Compound  Case  Functional  Remark  Result
P at the coincidence interface of Ir(111) with N-terminated wurtzite AlN(000-1)  one solute atom per 0.77 nm², matched at 4:3 surface cells, rotated by 30°, AlN strained by 1% and 1%  DFT (PBEsol)  not checked against measurements; an idealized interface, with no sites tried inside the AlN  lowest segregation energy, referenced to a substitutional site in bulk Ir (negative values favour segregation) -2.57 eV
Ta at the Σ5 (001) twist GB in fcc Ir  substituting on the most open Ir site, one solute atom per 0.74 nm²  r2SCAN meta-GGA  this method missed its lab check  segregation energy from substitutional solution in bulk iridium (negative when the solute is bound) -0.09 eV
Ti dopant at the coincident-lattice interphase boundary between Ir(111) and body-centred cubic Ta(110)  one solute atom per 0.77 nm², matched at 6:5 surface cells, rotated by 19.5°, Ta strained by 0.8% and -1.3%  DFT (PBEsol)  not checked against measurements; an idealized interface, with no sites tried inside the Ta  lowest segregation energy, referenced to a substitutional site in bulk Ir (negative values favour segregation) 0.09 eV
Si at the coincidence interface of Ir(111) with β-Si3N4(0001)  one solute atom per 1.60 nm², matched at 25:3 surface cells, rotated by 30°, Si3N4 strained by 3.2% and 3.2%  DFT (PBEsol)  not checked against measurements; an idealized interface, with no sites tried inside the Si3N4  lowest segregation energy, referenced to a substitutional site in bulk Ir (negative values favour segregation) -1.31 eV
Ag at the Ir(111)‖3C-SiC(111) coincidence interface, SiC being Si-terminated  one solute atom per 0.77 nm², matched at 4:3 surface cells, rotated by 30°, SiC strained by 1.9% and 1.9%  RPBE  not checked against measurements; an idealized interface, with no sites tried inside the SiC  lowest segregation energy, referenced to a substitutional site in bulk Ir (negative values favour segregation) -0.78 eV
Mn-segregated Ir(111)/TiN(001) coincidence interface  substituting on the most compressed Ir site, one solute atom per 1.02 nm², matched at 16:11 surface cells, rotated by 4.3°, TiN strained by 3.6% and 0.3%  r2SCAN meta-GGA  not checked against measurements; an idealized interface, with no sites tried inside the TiN  segregation energy from substitutional solution in bulk iridium (negative when the solute is bound) -0.13 eV
interfacial Mn in coherently matched Ir(111)/Ru(0001)  one solute atom per 0.77 nm², matched at 1:1 surface cells, rotated by 0°, Ru strained by 0.5% and 0.5%  RPBE  not checked against measurements; an idealized interface, with no sites tried inside the Ru  lowest segregation energy, referenced to a substitutional site in bulk Ir (negative values favour segregation) 0.03 eV